Computed values

Compound  Symmetry  Method  Result
Mn3Co  P4/mmm  r²SCAN  volume dependence of the magnetic moment, ∂ln m/∂ln V 0.64; hydrostatic bulk modulus 109 GPa
YBr4  C2/m, #12  HSE06  calculated Eg 3.34 eV